- chlorine-on-oxygen substitutional defect in amorphous indium-gallium-zinc oxide (In:Ga:Zn molar ratio of 10:1:1), EF at CBM, vs. ½Cl₂ and ½O₂, original O-site coordination: 1 Ga (1.84 Å) + 2 In (2.04, 2.14 Å): DD-PBE0 (remark: a learned potential made the glass; not checked against measurements; one site in one model; the ion has left its site, so it's more like an interstitial near a neutral vacancy; includes a lasting rearrangement of the glass) formation energy (charge -1) 2.28 eV